First-principles data

Ti5As3 (Pnma), (011) surface | DFT-r2SCAN | surface energy per unit area 1.34 J/m2
Nb10Ge6B (P-31m) | DFT-r2SCAN | atomic volume 16.1 Å3/atom
MgHgTe2 (R3m) | derived from HSE06, and from the study of doping limits (r2SCAN+rVV10, against HSE06's band edges) | width of the Fermi-level window between the doping limits 1.28 eV
Ta4BTe8 (Pbam), Br interstitial | r2SCAN+rVV10 | single-atom bromine binding energy in the host -0.30 eV | volume change on inserting one Br atom 82.1 Å^3 | ΔM_tot of the cell on adding one Br atom 0.00 Bohr magnetons
Al3InP4 (P-43m) | DFT-HSE06 | calculated minimum vertical gap between the valence and conduction bands 2.40 eV | calculated SOC-corrected band gap 2.36 eV | crystal density 3.06 g/cm3 | signed distance to the hull of all other phases (positive above) 13 meV per atom
ZrSbSe (Immm) | HSE06 with spin-orbit coupling | SOC-induced band gap narrowing (HSE06) 0.00 eV
GaNaTe2 (I-42d) | r2SCAN+rVV10 | net magnetization 0.00 Bohr magnetons per atom
NaCl-type tin arsenide | DFT-r2SCAN | crystal density 6.77 g/cm3 | cohesive energy (E_coh) 3.11 eV per atom | D(E_F) 0.31 per eV per atom
AlGaBaTe4(111) surface (P4/nbm) | DFT-r2SCAN | r2SCAN-calculated energy of nondissociative adsorption of H2 -0.08 eV
GaZn2NaSe4 (I-42m) | r2SCAN+rVV10 | elongation of the Wulff shape 1.07 | Wulff shape flatness 1 | dominant facet family's share of the equilibrium crystal shape (ECS) area 42 % | weighted surface energy γ̄ (Wulff shape) 0.46 J/m2 | energy of formation of a 5 nm nanocrystal -0.774 eV per atom | Wadell sphericity of the Wulff polyhedron 0.93
CdBa2Se3 (Pnma) | DFT-r2SCAN | clamped-ion permittivity ε_∞ computed with the r2SCAN functional 5.55
Cr8Sc7BiTe8O48 (P-1) | r2SCAN+U | crystal density 5.52 g/cm3 | signed distance to the hull of all other phases (positive above) 27 meV per atom
Sn18CuHf36P17 (P-3m1) | DFT-PBEsol | crystal density 10.56 g/cm3 | signed distance to the hull of all other phases (positive above) 66 meV per atom | D(E_F) 0.58 per eV per atom
Cu2GeTeS2 (Imm2), neutral missing Te atom, Te-rich | DFT-r2SCAN | energy of formation 1.01 eV
GaTa3C2(10-10) surface (P63/mmc) | the study of adsorption in HSE06 (starting from r2SCAN's structures) | HSE06 ΔE_ads(H) -0.20 eV | HSE06 ΔE_ads(N) -1.25 eV | E_ads(H) − E_ads(N) (HSE06) 1.055 eV
Sc5Te2 (Cmcm) | r2SCAN+rVV10 | elongation of the Wulff shape 1.1 | Wulff shape flatness 1.05 | dominant facet family's share of the equilibrium crystal shape (ECS) area 36 % | weighted surface energy γ̄ (Wulff shape) 1.10 J/m2 | energy of formation of a 5 nm nanocrystal -0.575 eV per atom | Wadell sphericity of the Wulff polyhedron 0.95